We ran r2SCAN with half a core hole on an O atom (of a hydroxyl; neighbours Zn at 2.05 Å (which has 5 O), In at 2.22 Å (6 O), In at 2.25 Å (6 O); H at 0.967 Å; 0.97 Å from the defect) at interstitial H (charge +1; as a hydroxyl; nearest metals Zn at 2.6 Å, In at 2.7 Å, In at 2.8 Å, Ga at 3.2 Å and Ga at 3.2 Å) in amorphous InGaZnO4 of low density (5.53 g/cm³) (remark: such values missed their lab check; a learned potential made the glass; includes a lasting rearrangement of the glass) and found that its O K-edge absorption onset shift relative to the same atom without the defect is 2.17 eV and its O K-edge NEXAFS centroid shift referenced to the same atom without the defect is 1.24 eV.

We ran r2SCAN with a full core hole on an O atom (neighbours Ga at 1.84 Å (which has 4 O), In at 2.03 Å (4 O), In at 2.23 Å (4 O); 3.54 Å from the defect) at an O vacancy (charge 0; the missing O was bonded to 1 In and 2 Ga; nearest metals In at 1.6 Å, Ga at 1.7 Å, Ga at 2.4 Å, Ga at 3.2 Å and Ga at 3.7 Å) in amorphous ternary oxide containing indium and gallium in a mole ratio of 1 to 2 (remark: such values missed their lab check; a learned potential made the glass) and found that its O K-edge absorption onset shift relative to the same atom without the defect is -0.74 eV and its O K-edge NEXAFS centroid shift referenced to the same atom without the defect is -0.04 eV.

We ran LAK with a full core hole on r2SCAN geometries on an O atom (neighbours Zn at 1.91 Å (which has 3 O), Zn at 1.95 Å (4 O), Zn at 2.00 Å (4 O), Zn at 2.07 Å (5 O); 2.73 Å from the defect) at an O vacancy (charge 0; the missing O was bonded to 1 In and 3 Zn; nearest metals In at 1.9 Å, Zn at 2.0 Å, Zn at 2.5 Å, Zn at 2.6 Å and Zn at 3.3 Å) in amorphous In-Zn oxide (In:Zn = 1:2) (remark: such values missed their lab check; a learned potential made the glass; the structure isn't a minimum in HSE06; includes a lasting rearrangement of the glass) and found that its O K-edge absorption onset shift relative to the same atom without the defect is -0.11 eV and its O K-edge NEXAFS centroid shift referenced to the same atom without the defect is -0.01 eV.

When an O atom (of a hydroxyl; neighbours In at 2.10 Å (which has 5 O), In at 2.27 Å (6 O); H at 0.981 Å; 0.98 Å from the defect) at interstitial H (charge +1; as a hydroxyl; nearest metals In at 2.6 Å, In at 2.6 Å, In at 2.6 Å, In at 2.7 Å and In at 2.8 Å) in amorphous In2O3 is calculated with r2SCAN with a full core hole (remark: such values missed their lab check; a learned potential made the glass), the O K-edge absorption onset shift relative to the same atom without the defect is 1.70 eV and the O K-edge NEXAFS centroid shift referenced to the same atom without the defect is 1.14 eV.

We ran r2SCAN with half a core hole on an O atom (neighbours Ga at 1.91 Å (which has 4 O), Zn at 1.96 Å (4 O), Zn at 2.04 Å (4 O), Zn at 2.07 Å (4 O); 2.21 Å from the defect) at an O vacancy (charge +2; the missing O was bonded to 2 Ga and 2 Zn; nearest metals Ga at 2.1 Å, Zn at 2.2 Å, Zn at 2.4 Å, Ga at 2.4 Å and Zn at 3.2 Å) in amorphous mixed oxide of indium, gallium and zinc in the atomic proportions 2:1:3 (remark: such values missed their lab check; a learned potential made the glass) and found that its O K-edge absorption onset shift relative to the same atom without the defect is 0.16 eV and its O K-edge NEXAFS centroid shift referenced to the same atom without the defect is 0.11 eV.

We ran r2SCAN with half a core hole on an O atom (neighbours Ga at 1.89 Å (which has 4 O), Ga at 1.96 Å (4 O), Ga at 1.98 Å (4 O), Zn at 2.19 Å (4 O); 3.83 Å from the defect) at an O vacancy (charge +2; the missing O was bonded to 3 Ga; nearest metals Ga at 2.4 Å, Ga at 2.8 Å, Ga at 2.9 Å, Ga at 3.2 Å and Ga at 3.3 Å) in amorphous mixed oxide of indium, gallium and zinc in the atomic proportions 1:4:1 (remark: such values missed their lab check; a learned potential made the glass; includes a lasting rearrangement of the glass) and found that its O K-edge absorption onset shift relative to the same atom without the defect is -0.03 eV and its O K-edge NEXAFS centroid shift referenced to the same atom without the defect is -0.27 eV.

We ran r2SCAN with half a core hole on an O atom (of a hydroxyl; neighbours Zn at 2.04 Å (which has 4 O), Zn at 2.05 Å (4 O), Zn at 2.12 Å (4 O); H at 0.979 Å; 0.98 Å from the defect) at interstitial H (charge +1; as a hydroxyl; nearest metals Zn at 2.3 Å, Zn at 2.4 Å, Ga at 2.5 Å, Zn at 2.5 Å and Zn at 2.5 Å) in amorphous ternary oxide containing gallium and zinc in a mole ratio of 1 to 2 (remark: such values missed their lab check; a learned potential made the glass) and found that its O K-edge absorption onset shift relative to the same atom without the defect is 2.48 eV and its O K-edge NEXAFS centroid shift referenced to the same atom without the defect is 1.27 eV.

We ran r2SCAN with a full core hole on an O atom (neighbours Zn at 1.94 Å (which has 3 O), Zn at 1.97 Å (4 O), Zn at 1.99 Å (3 O), Zn at 2.03 Å (4 O); 2.61 Å from the defect) at an O vacancy (charge 0; the missing O was bonded to 2 In and 2 Zn; nearest metals In at 1.7 Å, Zn at 1.7 Å, In at 2.4 Å, Zn at 2.7 Å and Zn at 3.1 Å) in amorphous mixed oxide of indium, gallium and zinc in the atomic proportions 5:1:6 (remark: such values missed their lab check; a learned potential made the glass) and found that its O K-edge absorption onset shift relative to the same atom without the defect is -0.23 eV and its O K-edge NEXAFS centroid shift referenced to the same atom without the defect is -0.12 eV.

We ran r2SCAN with half a core hole on an O atom (of a hydroxyl; neighbours In at 2.20 Å (which has 6 O), In at 2.24 Å (5 O), In at 2.26 Å (5 O); H at 0.980 Å; 0.98 Å from the defect) at interstitial H (charge +1; as a hydroxyl; nearest metals Zn at 2.5 Å, Ga at 2.6 Å, In at 2.6 Å, In at 2.7 Å and In at 2.7 Å) in amorphous mixed oxide of indium, gallium and zinc in the atomic proportions 2:3:1 (remark: such values missed their lab check; a learned potential made the glass) and found that its O K-edge absorption onset shift relative to the same atom without the defect is 2.29 eV and its O K-edge NEXAFS centroid shift referenced to the same atom without the defect is 1.49 eV.

When an O atom (neighbours Ga at 1.90 Å (which has 4 O), Zn at 1.98 Å (4 O), In at 2.13 Å (5 O); 1.72 Å from the defect) at an O vacancy (charge +2; the missing O was bonded to 3 In and 1 Ga; nearest metals Ga at 2.2 Å, In at 2.3 Å, In at 2.4 Å, In at 2.5 Å and Zn at 3.2 Å) in amorphous In-Ga-Zn oxide (In:Ga:Zn = 3:1:2) is calculated with r2SCAN with half a core hole (remark: such values missed their lab check; a learned potential made the glass), the O K-edge absorption onset shift relative to the same atom without the defect is -0.19 eV and the O K-edge NEXAFS centroid shift referenced to the same atom without the defect is -0.85 eV.

When an O atom (of a hydroxyl; neighbours Ga at 1.95 Å (which has 5 O), Ga at 1.99 Å (5 O); H at 0.974 Å; 0.97 Å from the defect) at interstitial H (charge +1; as a hydroxyl; nearest metals Ga at 2.5 Å, Ga at 2.5 Å, Ga at 3.3 Å, Zn at 3.4 Å and Ga at 3.5 Å) in amorphous In-Ga-Zn oxide (In:Ga:Zn = 1:3:2) is calculated with LAK with a full core hole on r2SCAN geometries (remark: such values missed their lab check; a learned potential made the glass), the O K-edge absorption onset shift relative to the same atom without the defect is 2.03 eV and the O K-edge NEXAFS centroid shift referenced to the same atom without the defect is 0.38 eV.

We ran r2SCAN with half a core hole on an O atom (neighbours In at 2.07 Å (which has 5 O), In at 2.13 Å (5 O), In at 2.17 Å (5 O), In at 2.42 Å (6 O); 3.99 Å from the defect) at an O vacancy (charge +2; the missing O was bonded to 2 In and 1 Zn; nearest metals Zn at 1.5 Å, In at 2.1 Å, Zn at 2.7 Å, In at 2.9 Å and Zn at 3.1 Å) in amorphous ternary oxide containing indium and zinc in a mole ratio of 2 to 1 (remark: such values missed their lab check; a learned potential made the glass) and found that its O K-edge absorption onset shift relative to the same atom without the defect is -0.48 eV and its O K-edge NEXAFS centroid shift referenced to the same atom without the defect is -0.27 eV.